Calculated properties

optB88-vdW//rev-vdW-DF2 run on reaction Al(CH3)2Cl* → Al(CH3)2* + Cl* on Al-terminated Al3Ti(110) precovered with 3.6 CH3CH(CH3)O per nm², supercell area of 1.4 nm² (remark: the same calculation in rev-vdW-DF2 missed its lab check on clean surfaces' barriers; the layer rearranges into a higher form than its reference, and a lower one may exist; an adsorbed state may be short-lived; the saddle has no imaginary mode on a rigid slab) finished: energy barrier for the surface reaction from the adsorbed initial state = 0.52 eV
r2SCAN+rVV10//rev-vdW-DF2 run on reaction Al(dmap)I2* → AlI2* + dmap* on Al/Cu-terminated θ-CuAl2(101), dmap: 1-dimethylamino-2-propoxide (remark: the same calculation in rev-vdW-DF2 missed its lab check; an earlier saddle may be higher) finished: energy barrier for the surface reaction from the adsorbed initial state = 1.07 eV, transition-state energy relative to the gas-phase reactant = -0.62 eV
RPBE//rev-vdW-DF2 run on the reaction HfH(NH2)* → Hf(NH2)* + H* on Hf/N-terminated HfN(100) finished: energy barrier for the surface reaction from the adsorbed initial state = 1.27 eV
rev-vdW-DF2 run on H-transfer step from adsorbed CHC(O)CC(O)O to the Ir(100) surface, CHC(O)CC(O)O* → CC(O)CC(O)O* + H* (remark: this method missed its lab check) finished: energy barrier for the surface reaction from the adsorbed initial state = 0.98 eV
rev-vdW-DF2 run on reaction Rh(hfac)(CO)2* → Rh(hfac)(CO)* + CO* on Rh(211) precovered with 1.1 hfac per nm², 1.78 nm² cell, hfac: hexafluoroacetylacetonate (remark: this method missed its lab check on clean surfaces' barriers) finished: energy barrier for the surface reaction from the adsorbed initial state = 0.12 eV, transition-state energy relative to the gas-phase reactant = -3.23 eV
rev-vdW-DF2 run on dissociation of Al(CH3CH(CH2)CH3)F2* into AlF2* and CH3CH(CH2)CH3* on Al-terminated NiAl(100) (remark: this method missed its lab check) finished: energy barrier for the surface reaction from the adsorbed initial state = 0.71 eV, transition-state energy relative to the gas-phase reactant = -1.93 eV
rev-vdW-DF2 run on reaction TiCpCl3* → Ti(cyclo[CCHCHCHCH])Cl3* + H* on Si-terminated C54-TiSi2(111) precovered with 5.1 I per nm², supercell area of 1.36 nm² (remark: this method missed its lab check on clean surfaces' barriers; the barrier may be too high, as the path starts above the reactants' lowest state; the surface itself rearranges; the layer rearranges into a higher form than its reference, and a lower one may exist) finished: energy barrier for the surface reaction from the adsorbed initial state = 1.61 eV, transition-state energy relative to the gas-phase reactant = 1.03 eV, transition-state energy relative to that on the clean surface, both referenced to the gas phase = 0.67 eV
RPBE//rev-vdW-DF2 run on elementary step H2* → 2H* on Ru(0001) with a F precoverage of 11.8 × 10¹⁴ atoms/cm², supercell area of 1.02 nm² finished: energy barrier for the surface reaction from the adsorbed initial state = 0.98 eV, Ea of the reverse step, with the products adsorbed apart as the reference = 0.95 eV, transition-state energy relative to the gas-phase reactant = 0.99 eV